Calculations on Ti substituted at the W position in non-crystalline W2N (avg. over sites) with RPBE on r²SCAN geometries (remark: not checked against measurements; a learned potential made the glass; sites were chosen for an easy hop of the host's atom) yield an E_bind to an adjacent W vacancy (> 0 for attraction) of 0.05 eV and a vacancy-hop activation energy relative to W self-diffusion (migration barrier difference minus binding energy) of -0.94 eV.
Calculations on Mg substituted at the W position in non-crystalline WN (avg. over sites) with PBEsol on r²SCAN geometries (remark: not checked against measurements; a learned potential made the glass; only 2 sites gave a value; sites were chosen for an easy hop of the host's atom) yield an E_bind to an adjacent W vacancy (> 0 for attraction) of 0.07 eV.
With DFT (r2SCAN), we obtain for Si on W's site in amorphous W2C (mean over sites) (remark: not checked against measurements; a learned potential made the glass; only 2 sites gave a value; sites were chosen for an easy hop of the host's atom) an E_bind to an adjacent W vacancy (> 0 for attraction) of -0.85 eV, an energy barrier for hopping into an adjacent W vacancy of 0.65 eV and a vacancy-hop activation energy relative to W self-diffusion (migration barrier difference minus binding energy) of 0.81 eV.
Calculations on Ti substituted at the W position in non-crystalline WSi2 (avg. over sites) with PBEsol on r²SCAN geometries (remark: not checked against measurements; a learned potential made the glass; sites were chosen for an easy hop of the host's atom) yield an E_bind to an adjacent W vacancy (> 0 for attraction) of -0.19 eV, an energy barrier for hopping into an adjacent W vacancy of 1.37 eV and a vacancy-hop activation energy relative to W self-diffusion (migration barrier difference minus binding energy) of -0.79 eV.
Calculations on Ta substituted at the W position in non-crystalline W2N (avg. over sites) with PBEsol on r²SCAN geometries (remark: not checked against measurements; a learned potential made the glass; sites were chosen for an easy hop of the host's atom) yield an E_bind to an adjacent W vacancy (> 0 for attraction) of 0.12 eV and a vacancy-hop activation energy relative to W self-diffusion (migration barrier difference minus binding energy) of -0.63 eV.
With RPBE on r²SCAN geometries, we obtain for Ta on W's site in amorphous W4N (mean over sites) (remark: not checked against measurements; a learned potential made the glass; only 2 sites gave a value; sites were chosen for an easy hop of the host's atom) an E_bind to an adjacent W vacancy (> 0 for attraction) of 0.20 eV.
Calculations on Ru substituted at the W position in non-crystalline W36Si14N50 (avg. over sites) with DFT (r2SCAN) (remark: not checked against measurements; a learned potential made the glass; only 2 sites gave a value; sites were chosen for an easy hop of the host's atom) yield an E_bind to an adjacent W vacancy (> 0 for attraction) of -0.21 eV.